crystal; symmetry; case; method; average volume per atom [Å³/atom]
Sr3Sb2O8; R-3m; -; GGA-PBEsol; 15.6
TiIrZn2; F-43m, No. 216; -; GGA-PBEsol; 14.1
MgHg4S5; R3m; -; r2SCAN+rVV10; 25.0
Sc2HfN; Immm, No. 71; (001) plane strained biaxially by -2.4%; PET-OMat-S (machine-learned potential); 17.5